* amorphous SiO2 with 4.1 OH per nm², reaction (O)2Zr(NMe2)2* + H2O → (O)2Zr(NMe2)(OH)* + HNMe2 (co-reactant's ligand exchange; following O-H* + Zr(NMe2)4 → O-Zr(NMe2)3* + HNMe2 and then O-H* + O-Zr(NMe2)3* → (O)2Zr(NMe2)2* + HNMe2; the grafted Zr is bonded to two O and one OH of the surface), 1.45 nm² cell: r²SCAN+rVV10 (remark: one patch of a glass that a learned potential made; so low a frequency is only rough) lower limit of the transition-state imaginary vibrational frequency 126 cm^-1